1. BaSi7N10 (Pc): DFT (r2SCAN) 11 component of the elastic stiffness tensor in Voigt notation 320 GPa, 12 component of the elastic stiffness tensor in Voigt notation 136 GPa, 13 component of the elastic stiffness tensor in Voigt notation 87.3 GPa, 22 component of the elastic stiffness tensor in Voigt notation 323 GPa, 23 component of the elastic stiffness tensor in Voigt notation 75.9 GPa, 33 component of the elastic stiffness tensor in Voigt notation 357 GPa
2. FeCo6Al5 (Cmmm): DFT (r2SCAN) worst-axis resistivity scaling figure of merit ρ_0 × λ 70.5 ×10⁻¹⁶ Ω m²